With HISS, we obtain for a Ge vacancy near the interface of GeO2 on Ge(001) (8.4 Å into the Ge from interface 2, at a site bonded to 4 Ge) (remark: one site in one model; one charge is only metastable; not converged with the cell's size; the same calculation in HSE06 missed its lab check) a thermodynamic charge-state transition energy (+1/0) from the top of the germanium valence band of -0.05 eV and a thermodynamic charge-state transition energy (-3/-4) from the top of the germanium valence band of 1.15 eV.
Calculations on a Ge vacancy near the Al2O3/Ge(001) interface (7.6 Å into the Ge from interface 1, the upper (001) face of Ge against Al2O3, at a site bonded to 4 Ge) with HSE06 (remark: one site in one model; one charge is only metastable; not converged with the cell's size; this method missed its lab check) yield a thermodynamic charge-state transition energy (0/-1) from the top of the germanium valence band of -0.01 eV, a separation of the Ge conduction-band bottom from the 0/-1 charge-state transition level, E_CBM − ε of 0.68 eV, an Et − Ev (0/-1), a-Al2O3 of 2.27 eV and a (0/-1) charge transition level below the CBM of amorphous Al2O3 of 3.17 eV.